Simulation summary

According to scalar-relativistic LDA, an isolated neutral Ag–W atom pair (lowest electronic state found, classical scattering by the repulsive part of the potential, by centre-of-mass energy) (remark: not checked against measurements) has a cross section for momentum transfer at an energy of 100 eV of 5.07 Å², a cross section for momentum transfer at an energy of 300 eV of 3.36 Å², a cross section for momentum transfer at an energy of 1000 eV of 1.99 Å² and a cross section for momentum transfer at an energy of 3000 eV of 1.13 Å².